Computed values

According to HSE06, the (11-20) face of CdInAsS in R3m (6.3 Å thick film) has an ionization energy of 5.81 eV.
At the r2SCAN+D3(BJ) level, the (11-20) face of FrYO2 in P63/mmc (8.9 Å thick film) shows an ionization energy of 2.77 eV.
According to PBEsol, the (100) face of Li2CdSiS4 in I-4 (8.4 Å thick film) has an ionization energy of 5.47 eV.
At the PBEsol level, a neutral missing O atom (next to 3 Pd) in a sheet of Pd2GeO6 (supercell size: 27 atoms) (remark: doubtful) shows an ionization energy of 7.71 eV.
At the MS1 level, the (100) face of GaAl2PSb2 in Imm2 (8.4 Å thick film) shows an ionization energy of 5.28 eV.
According to HISS, the (001) face of LuVO4 in P2/c (5.1 Å thick film) has an ionization energy of 9.26 eV.
According to vdW-DF2, the (11-20) surface of Mg2Cd2S3Te in P3m1 (4.2 Å film) has an ionization energy of 6.27 eV.
At the HSE06 level, the (11-20) surface of delafossite ScCuO2 in R-3m (8.0 Å film) shows an ionization energy of 4.92 eV.
According to HSE06, a 2D sheet of ZrWMoS6 has an ionization energy of 6.63 eV.
At the PBEsol level, an Al atom occupying a Cu lattice site in a sheet of Cu2CrSe4 (1 out of 8) shows an ionization energy of 4.92 eV.
According to LDA, the (110) face of Ba4AsSe2 in Cmcm (8.7 Å thick film) has an ionization energy of 0.90 eV.
At the PBEsol level, a Se atom occupying a Br lattice site (next to 3 Pb) in a sheet of CaPb2Br6 (1 out of 18) shows an ionization energy of 6.55 eV.
At the HSE06 level, the (010) face of In2Ga3P4As in Cm (8.0 Å thick film) shows an ionization energy of 5.63 eV.
At the r2SCAN level, the (101) surface of Rb2TeCl2Br4 in I4/m (6.1 Å film) shows an ionization energy of 6.34 eV.
At the vdW-DF-cx level, the (100) face of CdHg4Se4Te in I-4m2 (4.4 Å thick film) shows an ionization energy of 5.27 eV.
According to LDA, the (010) face of In5As2Sb3 in Cm (6.7 Å thick film) has an ionization energy of 4.89 eV.
According to HSE06+D3(BJ), a 2D sheet of ThOHCl in R-3m (3 ML) has an ionization energy of 8.61 eV.
At the r2SCAN level, the (11-20) surface of K2Na2HgAs2 in R-3m (8.0 Å film) shows an ionization energy of 3.15 eV.
At the HSE06 level, the (11-20) face of Cd4Se3Te in R3m (4.4 Å thick film) shows an ionization energy of 6.17 eV.
According to r2SCAN, a (110) film of CdZnS2 (about 10 Å thick ({21-30} on the underlying hexagonal axes), with O for the outermost S) has an ionization energy of 6.10 eV.
According to vdW-DF2, the (100) face of Be2SnGeP4 in I-4 (10.5 Å thick film) (remark: doubtful: the cells may differ in a second way, such as a distortion that only some of them made, so their differences needn't come from the stated change) has an ionization energy of 5.35 eV.
According to r2SCAN+D3(BJ)-ATM+SOC, the (10-11) surface of BaCa2P2 in P-3m1 (14.5 Å film) has an ionization energy of 3.37 eV.
At the EV93 level, the (11-20) face of Al4AsSb3 in P3m1 (8.5 Å thick film) shows an ionization energy of 4.81 eV.
At the PBEsol level, the (010) surface of SrMg2CrN4 in Pmn21 (11.2 Å film) shows an ionization energy of 4.13 eV.
According to HISS, the (11-20) face of CsScS2 in P63/mmc (5.7 Å thick film) has an ionization energy of 4.65 eV.
At the PBEsol level, a Ge atom occupying a Si lattice site in a sheet of ScSiSe3 (1 out of 8) shows an ionization energy of 6.06 eV.
According to HSE06+D3, a 2D sheet of Ga2TeSe in Pnma (1 layer thick) has an ionization energy of 5.97 eV.
At the PBEsol level, the (110) surface of Sr2SnO4 in Cmce (10.4 Å film) shows an ionization energy of 5.13 eV.
According to r2SCAN, the (010) surface of MgHgZnS3 in Imm2 (4.0 Å film) has an ionization energy of 6.10 eV.
According to PBEsol, the (010) face of NaBi2NbO6 in P21/c (12.1 Å thick film) has an ionization energy of 5.75 eV.
According to HSEsol, the (100) surface of K2CdSbH in P21/m (21.2 Å film) has an ionization energy of 2.23 eV.
According to HSE12, the (11-20) face of Al5P2As2Sb in R3m (6.0 Å thick film) has an ionization energy of 5.69 eV.